formula	theory	calculated band gap [eV]
Heusler Ru₂TiSn	BLYP	0.00